{"formula": "the gas-phase abstraction IrCl3 + SiCl3 → IrCl2 + SiCl4", "xc": "ωB97X-D3(BJ)", "Hirshfeld charge on the Ir in the first product [e]": 0.27, "Si-Cl distance (new bond in the second product) [Å]": 2.02, "Si-Cl Mayer bond order (new bond in the second product)": 1.25, "Hirshfeld charge on the Si in the second product [e]": 0.34}